First-principles data

crystal	space group	theory	reflectance (450 nm) [%]	reflectance (550 nm) [%]	reflectance (633 nm) [%]	reflectance (650 nm) [%]
Al$_{2}$Au$_{3}$Ba	Cmcm	r²SCAN	49	50	52	52
ScMgHf	P4/nmm	r²SCAN	49	61	64	64